Cd$_{3}$HgS$_{3}$Te (space group P3m1) | MACE-MPA-0 (machine-learned potential) | elastic stiffness coefficient c$_{44}$: 11.97 GPa | Poisson's ratio (Hill): 0.356 | longitudinal sound velocity v$_{l}$ (polycrystalline): 3.311 km s⁻¹ | transverse acoustic velocity v$_{T}$ in polycrystalline form: 1.567 km s⁻¹ | Debye temperature (elastic): 170.8 K
InHfTe$_{2}$ (space group R-3m) | PET-OMat-S (machine-learned potential) | elastic stiffness coefficient c$_{44}$: 2.79 GPa | Poisson's ratio (Hill): 0.332